Simulation summary

crystal & case & method & remark & harmonic wavenumber of the guest with the glass held still (highest mode) [cm-1] & harmonic wavenumber of the guest with the glass held still (2nd highest mode) [cm-1] \\
\hline
amorphous SiO2 network & one Ne atom, at one cell's lowest site, centred 3.02 Å from the nearest atom of the undisturbed glass, closest contact Ne to O 3.04 Å, at rest & r²SCAN+rVV10 & a learned potential made the glass & 70 & 40 \\